Simulation summary

At the r2SCAN with independent particles and r2SCANh's gap, at 800 nm level, Mg$_{2}$Ge$_{2}$As$_{3}$P (space group C2) (gap: own, wavelength: 800, thickness: 500) shows a refractive index n at 800 nm (below the direct band gap) of 3.22 and a birefringence at 800 nm (if below the direct band gap) of 0.100.